Formula & System & Functional & new Si–H bond length in the product [angstrom] \\
\hline
Si(100) 2×1 with both atoms of every dimer bearing one H & etch step (*Si)Si(OH)3 + H2O(g) → *SiH + Si(OH)4(g) (H2O breaking the last Si-Si back bond; once the site has reacted with 2 H2O), 1.18 nm² supercell & r2SCAN+rVV10 & 1.48 \\